Computed values

Cd2Zn5FeSnS9 (Cm) was studied in HSE, where its calculated minimum direct band gap equals 2.19 eV.
SrTcO3 (Cmc2_1) was studied in HSE, where its calculated minimum direct band gap equals 3.01 eV.
Br3F5 (Cm) was studied in HSE, where its calculated minimum direct band gap equals 3.12 eV.
Within r²SCAN+rVV10, Ga2TeF4 (Pc) is found to have a calculated minimum direct band gap of 0.36 eV.
Within r²SCAN, Cu5O4F (P1) is found to have a calculated minimum direct band gap of 0.48 eV.
Within r²SCAN+U, Ba3V2O7 (I4/mmm) is found to have a calculated minimum direct band gap of 0.77 eV.
AlReO4 (I4_1md) was studied in HSE, where its calculated minimum direct band gap equals 0.49 eV.
Ge2Te3 (C2/c) was studied in HSE, where its calculated minimum direct band gap equals 0.96 eV and its calculated Eg^SOC equals 0.70 eV.
Within HSE, calcium ferrite-type CaAl2O4 is found to have a calculated minimum direct band gap of 6.75 eV.
Within r²SCAN+U+rVV10, Mn2WO7 (P3c1) is found to have a calculated minimum direct band gap of 1.79 eV.
Within r²SCAN+U+rVV10, CoWO3(CO3) (Pc) is found to have a calculated minimum direct band gap of 1.97 eV.
AlPO4 (P21/c) was studied in HSE, where its calculated minimum direct band gap equals 7.14 eV.
Within r²SCAN, Cu3TaO4 (C2/c) is found to have a calculated minimum direct band gap of 0.59 eV.
CuAuO(SeO3) (P-1) was studied in r²SCAN+rVV10, where its calculated minimum direct band gap equals 0.86 eV.
Within HSE, Zr2WN4 (P6_3/m) is found to have a calculated minimum direct band gap of 0.53 eV and a crystallographic density Dx of 8.31 g/cm^3.
K7LiSi8 (Pa-3) was studied in HSE, where its calculated minimum direct band gap equals 2.35 eV.
Zn3In4Te9 (C2) was studied in HSE, where its calculated minimum direct band gap equals 1.64 eV.
Within HSE, Rb3IrO4 (I4/mmm) is found to have a calculated minimum direct band gap of 1.78 eV.
Ti2O3 (I-42d) was studied in r²SCAN+U, where its calculated minimum direct band gap equals 0.58 eV.
Within r²SCAN+rVV10, MgGaAt5 (I-4) is found to have a calculated minimum direct band gap of 1.54 eV.
Within r²SCAN+U, NiFe3O5F (C2) is found to have a calculated minimum direct band gap of 2.48 eV.
Within HSE, Bi2ZnO6 (P42/mnm) is found to have a calculated minimum direct band gap of 0.60 eV. In experiments on Bi2ZnO6 (P42/mnm), the optical gap is 1.7 eV (diffuse reflectance).
Within r²SCAN, AuScGeO5 (Pmma) is found to have a calculated minimum direct band gap of 1.92 eV.
Within HSEsol, Li2Mg4BeSe6 (I-4) is found to have a calculated minimum direct band gap of 3.11 eV, a calculated Eg^SOC of 3.03 eV, a crystallographic density Dx of 3.44 g/cm^3 and an energy relative to competing phases of 134 meV per atom.